First-principles data

Crystal & Case & Functional & Remark & Result \\
\hline
A-La2O3 & Zr_La–Va_O center, charge 0, spin 1/2, on the O site with 4 La at a mean 2.39 Å, about Cs symmetry, nucleus: La with 6 O at 2.34 to 2.78 Å, 3.76 Å from the atom with the most spin & HSE06 & hardly checked against measurements for such a metal; this charge is never the stable one; the orbital term is left out, and may be large; the isotropic part lacks core polarization & ¹³⁹La A-tensor principal component (smallest in magnitude) 80.1 MHz; middle eigenvalue of the ¹³⁹La hyperfine interaction tensor (ordered by absolute value) 84.9 MHz; eigenvalue of the ¹³⁹La hyperfine interaction tensor with the largest absolute value 119 MHz \\
amorphous Ga-Zn oxide (Ga:Zn = 2:1) & O atom (neighbours Ga at 1.82 Å (which has 4 O), Ga at 1.89 Å (5 O), Ga at 2.00 Å (5 O)), defect-free, quenched sample 4, 1 eV broadening, energy scale calibrated to ZnO's measured peak & r²SCAN with a full core hole & such values missed their lab check; a learned potential made the glass & onset energy of the oxygen K-edge NEXAFS spectrum at the 0.25 Mb level 532.85 eV; O K-edge XAS centroid (528–548 eV) 539.00 eV; O K-edge XAS peak position (1st of 3 peaks) 534.6 eV; O K-edge absorption peak energy (2nd of 3 peaks) 540.0 eV; energy position of peak 3 of 3 in the O K-edge absorption spectrum 544.7 eV \\